Simulation summary

| Crystal | Symmetry | System | Functional | Remark | Result |
|---|---|---|---|---|---|
| Bi₂MnO₆ | P-31m | lattice fixed to that of MgBi₂O₆ | r2SCAN+rVV10 | - | average DOS within approximately ±0.2 eV of the Fermi level 0.335 states/eV per atom; spin polarization ratio near the Fermi energy -5.04 %; highest spin magnetic moment among all atomic sites 2.985 μ_B |
| RuN₃O₃Br | P6₃mc | lattice fixed to that of FeN₃O₃Br | EV93 | doubtful | direction-averaged hole mass m_h (harmonic mean) 2.593 m_e |
| CuAcTeO₆ | P312 | - | r²SCAN | - | theoretical electronic band gap 1.05 eV |
| Ni₃Te₄ | R-3m | at p = 5 GPa | r²SCAN | - | unit cell dimension a 3.709 Å; cell length c 33.97 Å; density 8.449 g/cm^3; average nearest-neighbor distance 2.557 Å; distance from tellurium to the closest atom in its first coordination shell 2.510 Å; maximum distance from Te to its first-shell neighbors 2.646 Å |
| BaGe₂Te₃ | P-3m1 | - | r²SCAN | - | formation energy per atom -0.59 eV/atom |
| In₂Pt₅Sc | I4/mmm | ε_biax = +1.5% in the (001) plane, all other strains zero | r²SCAN | - | average DOS within approximately ±0.2 eV of the Fermi level 0.259 states/eV per atom; E_strained − E_unstrained 8.893 meV per atom; mean in-plane normal stress in the tension-positive convention 5.522 GPa |
| Na3ScCl6 | R-3 | on the lattice of Na3LuCl6 | DD-RSH-CAM | - | theoretical electronic band gap 8.35 eV |
| ordered TiFeRhGa₀.₅Al₀.₅ | P-4m2 | - | r²SCAN | - | unit cell dimension a 4.190 Å; cell length c 5.927 Å; density 8.139 g/cm^3; average nearest-neighbor distance 2.562 Å; distance from rhodium to the closest atom in its first coordination shell 2.558 Å; maximum distance from Rh to its first-shell neighbors 2.574 Å |